Calculated properties

## TiMoSi4 (P2/c), neutral Ti monovacancy (V_{Ti}), simulation box of 24 atoms
r2SCAN meta-GGA results
density of states within about 0.4 eV of the Fermi level: 0.339 states/eV per atom

## TaAl4 (C2/m)
LAK results
density of states within about 0.4 eV of the Fermi level: 0.430 states/eV per atom

## Ti3Pd5 (P4/mmm)
vdW-DF results
density of states within about 0.4 eV of the Fermi level: 0.819 states/eV per atom

## Ge3C (P-6m2), neutral Ge monovacancy (V_{Ge}) (site 3 of 3), simulation box of 32 atoms
LAK results
density of states within about 0.4 eV of the Fermi level: 0.180 states/eV per atom

## Hf4CN3 (Cmmm), B substituting for N (site 1 of 2), 8.33% B
DFT (PBEsol) results
density of states within about 0.4 eV of the Fermi level: 0.235 states/eV per atom

## WVS4 (Amm2), neutral vanadium-on-W antisite defect, -3% biaxial strain in the (10-10) plane, 24-atom supercell
PBE+D3(BJ) results
density of states within about 0.4 eV of the Fermi level: 0.427 states/eV per atom
spin polarisation near the Fermi level: -13.60 %
net spin moment of the cell: 2.675 μB
largest spin moment on one atom: 0.542 μB

## Hf2TaC3 (P-3m1), neutral Hf vacancy, 24-atom cell
AM05 results
density of states within about 0.4 eV of the Fermi level: 0.283 states/eV per atom

## Na6TlBi (R-3m), neutral Bi vacancy, 32-atom cell
DFT (PBEsol) results
density of states within about 0.4 eV of the Fermi level: 0.404 states/eV per atom

## cubic rhenium trioxide, substitutional W on the Re site (W_{Re}), 1 of 8 replaced
RPBE results
remark: doubtful: the k-mesh, or the interpolation on it, may be too coarse
density of states within about 0.4 eV of the Fermi level: 0.233 states/eV per atom

## ZrMoS4 (P-6m2), substitutional W on the Mo site (W_{Mo}), 1 of 4 replaced
DFT (PBEsol) results
density of states within about 0.4 eV of the Fermi level: 0.189 states/eV per atom

## R8 germanium, neutral Ge self-interstitial (Ge_{i}), simulation box of 32 atoms
DFT (PBEsol) results
density of states within about 0.4 eV of the Fermi level: 0.268 states/eV per atom

## ZrTiSi4 (Pmmn)
LDA (VWN) results
density of states within about 0.4 eV of the Fermi level: 0.263 states/eV per atom

## VSeS (P-6m2), neutral Se monovacancy (v_{Se}) (site 2 of 2), simulation box of 36 atoms
PBE+D3(BJ) results
density of states within about 0.4 eV of the Fermi level: 0.532 states/eV per atom
spin polarisation near the Fermi level: -13.10 %
net spin moment of the cell: 7.126 μB
largest spin moment on one atom: 0.675 μB

## Pt4BiSb7 (R3)
SCAN results
density of states within about 0.4 eV of the Fermi level: 0.165 states/eV per atom

## ZrMoSe4 (P-6m2), substitutional Te on the Se site (Te_{Se}) (next to 3 Zr), 1 of 16 replaced
WC results
remark: doubtful: the average over energy may be far from the value at the Fermi level itself, and can even change the other way
density of states within about 0.4 eV of the Fermi level: 0.286 states/eV per atom

## Ti2SiGe (P2_1/m), substitutional Zr on the Ti site (Zr_{Ti}) (site 1 of 4), 1 of 16 replaced
DFT (PBEsol) results
density of states within about 0.4 eV of the Fermi level: 0.448 states/eV per atom